Computed values

When a vacancy of Si next to interstitial H in 4H-SiC (P63mc) (4H polytype, charge -1, spin 1, on the hexagonal site of Si, about C3v symmetry) is calculated with hybrid DFT (HSE06), the total spin population on the C atoms is 1.89 electrons, the total spin population on the H atoms is 0.04 electrons and the total spin population on the Si atoms is 0.08 electrons.